[PBEsol] rhombohedral Si2GeSn(11-20) (space group R3m), 4.1 Å film, hydrogen-capped: theoretical Eg (direct) = 1.926 eV